Computed values

Crystal  System  Theory  Remark  Result
reaction Cu(hfac)(cod)* → Cu(cod)* + hfac* on Al-terminated θ-CuAl2(001) precovered with 1.6 hfac per nm²  1.83 nm² cell, cod: 1,5-cyclooctadiene, hfac: hexafluoroacetylacetonate  r²SCAN+rVV10//rev-vdW-DF2  the same calculation in rev-vdW-DF2 missed its lab check on clean surfaces' barriers; the barrier may be far too high, as the path may not begin at the reactant's lowest pose; the surface itself rearranges; the layer rearranges into a higher form than its reference, and a lower one may exist  apparent activation energy relative to the gas-phase reactant -1.93 eV
reaction MoH2Cp2* → MoHCp2* + H* on Mo(321) precovered with 6.6 CO per nm²  slab cell with a surface area of 1.67 nm²  rev-vdW-DF2  this method missed its lab check on clean surfaces' barriers  apparent activation energy relative to the gas-phase reactant -3.17 eV; ΔETS relative to the clean surface (gas-phase reference for both) 1.30 eV
reaction Ni(dmap)2* → Ni(CH3N(CH3)CH2C(CH3)O)(dmap)* + H* on Al/Ni-terminated NiAl(110) precovered with 7.3 CH3 per nm²  1.64 nm² cell, dmap: 1-dimethylamino-2-propoxide  RPBE//rev-vdW-DF2  -  apparent activation energy relative to the gas-phase reactant 2.47 eV
reaction Rh(acac)(cod)* → Rh(CH3C(O)CHC(CH2)O)(cod)* + H* on Rh(111) precovered with 11.4 Al per nm²  1.57 nm² cell, acac: acetylacetonate, cod: 1,5-cyclooctadiene  optB88-vdW//rev-vdW-DF2  the same calculation in rev-vdW-DF2 missed its lab check on clean surfaces' barriers; the layer has a lower arrangement that the search missed; the surface itself rearranges; the search may have missed a lower arrangement of the layer  apparent activation energy relative to the gas-phase reactant -2.77 eV
reaction Ru(EtCp)(dmpd)* → Ru(EtCp)* + dmpd* on Ru(10-15) precovered with 5.9 CO per nm²  1.69 nm² cell, dmpd: 2,4-dimethylpentadienyl  r²SCAN+rVV10//rev-vdW-DF2  the same calculation in rev-vdW-DF2 missed its lab check on clean surfaces' barriers; the barrier may be too high, as the path starts above the reactants' lowest state; any barrier to entering the layer is left out; only an estimate, as no saddle converged  apparent activation energy relative to the gas-phase reactant -3.83 eV
reaction Ir(MeCp)(chd)* → Ir(chd)* + (MeCp)* on Ir(211) precovered with 7.7 CO per nm²  1.82 nm² cell, chd: 1,3-cyclohexadiene  RPBE//rev-vdW-DF2  any barrier to entering the layer is left out  apparent activation energy relative to the gas-phase reactant 3.67 eV